{"compound": "3C-SiC", "space_group": "F-43m", "system": "W on Si's site, net spin 0 μB at charge +2 and 1 μB at charge +1", "method": "HISS", "offset ΔQ of the potential energy curve minima for charge states +2 and +1 [amu^½ Å]": 0.61, "maximum atomic displacement between charge states +2 and +1 [Å]": 0.05}
{"compound": "ZrSi2", "space_group": "Cmcm", "system": "B on Si's site, the 4c Si site whose nearest neighbor is Si at 2.39 Å", "method": "RPBE", "remark": "not checked against measurements", "defect formation energy relative to the lowest-energy B site at the Si-rich limit where a native defect becomes spontaneous [eV]": 0.13}
{"compound": "TiSi", "space_group": "Pnma", "system": "dissolved Pt, rich limits set by the pure elements or spontaneous vacancies, ignoring other compounds", "method": "optB86b-vdW on r²SCAN geometries", "remark": "the same calculation in r2SCAN missed its lab check; this route is in doubt", "equilibrium activation energy for diffusion by the Si vacancy mechanism, relative to its most stable site (Ti-rich limit) [eV]": 3.96, "activation energy for Si-vacancy-mediated diffusion at equilibrium under Si-rich conditions, referenced to the most stable site [eV]": 5.64}
{"compound": "[Co(CH2N5)(CH3N5)(OH)(H2O)3]⁺ cation in water", "system": "octahedral, singlet, ligand bound by 2 ring N, protonated at ring N; ligand, in any protonation state: 5-aminotetrazolate", "method": "ωB97M-V/SMD//B3LYP-D4 with no outer waters", "lowest Wiberg bond order from Co to the ligand's ring N": 0.43, "highest Wiberg bond order from Co to the ligand's ring N": 0.47, "WBI(Co–OH)": 0.56, "lowest Wiberg index between cobalt and an aqua ligand": 0.26, "highest WBI among the Co–H2O bonds": 0.28}
{"compound": "gas-phase ligand exchange between RuCl4 and Si2H6 to form RuHCl3 and SiH3SiH2Cl", "method": "ωB97M-V//ωB97X-D3(BJ) (ωB97X-V for some structures)", "quantum tunnelling correction factor at 100 °C from the Eckart model for the highest transition state": 1, "quantum tunnelling correction factor at 200 °C from the Eckart model for the highest transition state": 1, "quantum tunnelling correction factor at 300 °C from the Eckart model for the highest transition state": 1, "quantum tunnelling correction factor at 400 °C from the Eckart model for the highest transition state": 1}
{"compound": "the reaction Al(CH3)3Cl* + Cu* → Al(CH3)2Cl* + Cu(CH3)* on Al/Cu-terminated η2-CuAl(001) (axes b < c < a)", "method": "harmonic transition-state theory on optB88-vdW//rev-vdW-DF2", "remark": "the same calculation in rev-vdW-DF2 missed its lab check on barriers", "lg(k_f/s⁻¹) at 200 °C, site-normalised, unit coverages": 6.8, "lg(k_f/s⁻¹) at 300 °C, site-normalised, unit coverages": 8.1, "lg(k_f/s⁻¹) at 400 °C, site-normalised, unit coverages": 8.9, "lg(k_rev/s⁻¹) at 300 °C, site-normalised, unit coverages": 2.5}
{"compound": "Ni", "space_group": "Fm-3m, #225", "system": "bound vacancy–sulfur pair, FM, S coordinated by 12 Ni", "method": "RPBE", "Bader charge on S [e]": -0.59, "sulfur atomic volume V from Bader partitioning [Å³]": 14.2, "local magnetic moment on S [Bohr magnetons]": 0.05, "Δμ_tot relative to the defect-free crystal [Bohr magnetons]": -2.1}
{"compound": "VC", "space_group": "Fm-3m", "system": "F trapped at a vacancy of C, F next to 6 V and 12 C", "method": "r2SCAN", "remark": "run without spin, though r2SCAN would give the crystal moments", "smallest ħω of the three localized F modes in a rigid host lattice [meV]": 31, "ħω_2 of F in the frozen host (ω_1 ≤ ω_2 ≤ ω_3) [meV]": 31, "highest F vibrational frequency ħω in the rigid-lattice approximation [meV]": 31}
{"compound": "Al3 Pd2", "space_group": "P-3m1, #164", "system": "freestanding nanowire (growth direction [10-10], diameter 1.03 nm), wire stoichiometry Al22Pd16, 38 atoms in the 1D unit cell", "method": "RPBE on rescaled r²SCAN geometries", "density of states at the Fermi level [states/(eV atom)]": 0.316}
{"compound": "monoclinic HfO2", "space_group": "P2_1/c, #14", "system": "C-Nb pair (C_O–Nb_Hf), charge +2, spin 1/2, on the O site with 3 Hf at a mean 2.08 Å, about C1 symmetry, nucleus: Nb with 6 O at 1.99 to 2.19 Å and 1 C at 2.02 Å, part of the defect, 2.02 Å from the atom with the most spin", "method": "DD-PBE0 on HSE06 geometries", "remark": "transition-metal guests' couplings missed their lab check; much of the isotropic part may be the PAW potential's error; the PAW potential put a test molecule's isotropic part far off; the orbital term is left out, and may be large", "isotropic HFCC of niobium-93 [MHz]": 13.7}
{"compound": "1.56 at.% Zn-substituted Ge (Fd-3m, impurity density 6.8×10²⁰ cm⁻³)", "system": "periodically repeated neutral dopants, lattice constants fixed at the undoped r2SCAN values, no SOC, L-point conduction band edge", "method": "r2SCAN", "remark": "the same calculation in HSE06 missed its lab check", "m*_opt (holes) [m₀]": 0.319, "unscreened plasma frequency [eV]": 2.43}
{"compound": "adsorbed CH3C(C)NC on CoAl(110) (mixed Al/Co termination, AlCl precoverage 3.3 nm⁻²)", "system": "surface cell area 0.91 nm²", "method": "RPBE//rev-vdW-DF2", "remark": "the same calculation in rev-vdW-DF2 missed its lab check on clean surfaces", "ΔE_form with CH4, NH3 and H2 gases as the energy reference [eV]": 6.01}
{"compound": "rutile SnO2", "system": "Mo at the Sn position, charge +1, spin 1/2, about D2h symmetry, nucleus: Mo with 6 O at 1.94 to 1.99 Å, part of the defect and with the most spin", "method": "HSE06", "remark": "not checked against measurements; the sign means little, as η is near 1", "quadrupole coupling constant e²qQ/h of ⁹⁵Mo [MHz]": -5.17, "η_Q": 0.96}
{"compound": "gaseous nPrCOOH", "system": "name: butyric acid", "method": "binary-encounter-Bethe (BEB) theory on G0W0 levels//ωB97X-D3(BJ)", "remark": "not checked against measurements", "100 eV total electron ionisation (EI) cross-section [Å²]": 13.5, "200 eV total electron ionisation (EI) cross-section [Å²]": 11.1, "500 eV total electron ionisation (EI) cross-section [Å²]": 6.66, "1000 eV total electron ionisation (EI) cross-section [Å²]": 4.08}
{"compound": "amorphous In-Ga-Zn oxide (In:Ga:Zn = 1:3:6)", "system": "O atom (bonded to 1 Ga and 2 Zn; 2.56 Å from the defect) at an O vacancy holding one H (charge -1; as H on metal; the missing O was bonded to 2 Ga and 1 Zn; nearest metals Ga at 1.7 Å, Zn at 1.9 Å, Ga at 2.5 Å, Zn at 3.2 Å and Ga at 3.3 Å)", "method": "r2SCAN", "remark": "such values missed their lab check; a learned potential made the glass; it may ionize in a larger cell; metals trap two of the electrons, and in HSE06 such forms are almost never as stable as charge +1; the sign means little, as η is near 1", "¹⁷O quadrupolar coupling constant C_Q [MHz]": -3.13, "asymmetry parameter η of the electric field gradient tensor": 0.95}
{"compound": "an O vacancy near the interface of amorphous HfO2 on amorphous Al2O3", "system": "5.0 Å into the amorphous Al2O3 from interface 1, at a site bonded to 3 Al", "method": "TASK", "remark": "one site in one model; a metastable level in HSE06; includes a wider rearrangement of the stack; not converged with the cell's size; an unsure charge correction; the same calculation in HSE06 missed its lab check", "+1/0 CTL referenced to the VBM of amorphous HfO2 [eV]": 2.56}
{"compound": "α-cristobalite SiO2(101) surface with 4.9 single silanol groups per nm²", "system": "gain peak (mostly the O-H stretch of weakly hydrogen-bonded OH bonded to Si; the highest in wavenumber of 3 such) in the infrared difference spectrum (after less before, reacting groups only, field normal to the surface, 20 cm-1 line width) of the step Zr-O-H* + HfCl4 → Zr-O-HfCl3* + HCl (earlier: ZrCl4 binds at O-H and loses Cl as HCl, then H2O replaces the grafted group's Cl with OH, releasing HCl (three times)), cell area 1.6 nm²", "method": "r²SCAN+rVV10", "remark": "not checked against measurements; the product may have lower forms", "IR intensity gained per cell (single-line equivalent at equal height) [km/mol]": 11}
{"compound": "In atom inserted into amorphous Cu50Zr50", "system": "relaxed from the largest voids, site-averaged", "method": "r2SCAN", "remark": "a learned potential made the glass", "Bader charge of In at its equilibrium site [e]": -0.57, "Bader atomic volume of In in the relaxed resting position [Å³]": 22.3, "m_In at the local minimum [Bohr magnetons]": 0, "shortest interatomic distance from In after relaxation [Å]": 2.66}
{"compound": "In-Zn-O in the amorphous phase (In:Zn at. ratio 1:3)", "system": "O atom (bonded to 1 In and 3 Zn; 3.56 Å from the defect) at an O vacancy (charge +2; the missing O was bonded to 1 In and 4 Zn; nearest metals Zn at 2.0 Å, Zn at 2.1 Å, Zn at 2.3 Å, In at 2.4 Å and Zn at 3.0 Å)", "method": "HSE06 on r²SCAN geometries", "remark": "such values missed their lab check; a learned potential made the glass; includes a lasting rearrangement of the glass", "¹⁷O quadrupolar coupling constant C_Q [MHz]": 3.04}
{"compound": "cubic BAs", "space_group": "F-43m", "system": "interstitial Cl, charge +1, no free-carrier scattering", "method": "PBEsol (partly with r²SCAN force constants) + T-matrix and Boltzmann transport", "remark": "the same calculation in r2SCAN missed its lab check on dopants that give free carriers; from a small supercell, whose images affect the defect strongly; rough, as an atom is too loosely held to be harmonic", "defect concentration for a 10% reduction in lattice thermal conductivity at 300 K [per cm³]": 6.3e+17, "defect concentration for a 50% reduction in lattice thermal conductivity at 300 K [per cm³]": 6.6e+18}
{"compound": "Ru", "space_group": "P63/mmc", "system": "randomly placed Cu atoms on Ru sites, 6.2 per 100 lattice sites, atoms at rest, averaged over directions", "method": "r²SCAN + Kubo-Greenwood on PBEsol geometries", "residual resistivity ρ_0 [micro-ohm cm]": 26.4, "ratio of residual resistivity ρ_0 to defect content [μΩ cm per % of sites]": 4.2}
{"compound": "gaseous Si(O)Me2", "system": "name: dimethyloxosilicon", "method": "binary-encounter-Bethe (BEB) theory on Hartree-Fock orbitals with an ωB97M-V threshold", "remark": "this method missed its lab check", "maximum of the total ionization cross section σ_ion(E) for electron collisions [Å²]": 9.99}
{"compound": "N1 Nb2", "space_group": "P-31m, #162", "system": "K diffusion by exchange with a vacancy, substitutional on the Nb site, paired with V_Nb", "method": "r2SCAN", "remark": "not checked against measurements; activation energies built on it missed their lab check", "in-plane migration barrier, (001) plane [eV]": 4.61, "upper bound on the 3D migration barrier [eV]": 4.84, "E_saddle,max (solute hops) − E_min (solute–vacancy pair) [eV]": 3.96}
{"compound": "vacuum-separated ZrO2 (101) slab containing 6 cation planes and constructed from the tetragonal structure (space group P42/nmc)", "system": "indexed on a 3.6 × 3.6 × 5.2 Å cell, with 2 H2O taken up on each face, doped with 2 Y for Zr and 1 O vacancy per 45 Å² cell, dopants in the outermost cation layer", "method": "LDA on r²SCAN+rVV10 geometries", "remark": "the same calculation in r2SCAN+rVV10 missed its lab check", "dopant segregation energy E_seg referenced to the film's middle layers (negative when segregation is favoured) [eV per Y]": -0.601}